{"compound": "HgCdMg4S6", "space_group": "No. 1", "method": "evGW0@r2SCAN", "calculated band gap Eg [eV]": 3.8}
{"compound": "ZnWSe4", "space_group": "Cc", "method": "AK13", "calculated band gap Eg [eV]": 0.4}
{"compound": "VMgO3", "space_group": "No. 63", "system": "-3% equibiaxial strain in (010)", "method": "OFR2", "calculated band gap Eg [eV]": 1.6}
{"compound": "C6H16Ga2Cl4N2", "space_group": "No. 2", "system": "constrained to the C6H16Al2Cl4N2 lattice", "method": "MGGAC", "calculated band gap Eg [eV]": 5.8}
{"compound": "Au9CuAg2", "space_group": "No. 12", "method": "mBEEF", "calculated band gap Eg [eV]": 0.0}
{"compound": "ordered Sb2S1.5Se1.5", "system": "atomically thin sheet, +4% equibiaxial in-plane strain", "method": "HSE06@PBE", "calculated band gap Eg [eV]": 1.4}
{"compound": "Sn3S5Se", "space_group": "No. 146", "method": "sX-LDA", "calculated band gap Eg [eV]": 1.7}
{"compound": "Sc4SbTe3", "space_group": "Pmm2", "method": "HSE", "calculated band gap Eg [eV]": 0.0}